DFT results

| Formula | System | Functional | Remark | A_iso(¹⁷O) [MHz] | ¹⁷O hyperfine coupling Axx (smallest-magnitude principal value) [MHz] | Intermediate-magnitude ¹⁷O A-tensor principal component [MHz] | Largest-magnitude ¹⁷O A-tensor principal component [MHz] |
|---|---|---|---|---|---|---|---|
| amorphous InGaZnO4 (cooled at 270 K/ps) | O atom (neighbours Ga at 1.86 Å (which has 4 O), Zn at 1.90 Å (4 O), In at 2.10 Å (4 O); 2.7 Å from the defect) at an O vacancy (charge +1; the missing O was bonded to 2 In and 1 Zn; nearest metals Zn at 1.9 Å, In at 2.2 Å, In at 2.5 Å, Zn at 2.8 Å and Zn at 3.1 Å) | r²SCAN | not checked against measurements; a learned potential made the glass; this form is never the stable one in HSE06 | -62.2 | -51.5 | -51.6 | -83.6 |